We ran HSE06 hybrid DFT on SrSi6N8 (Imm2) and found that its calculated Eg^dir is 4.87 eV.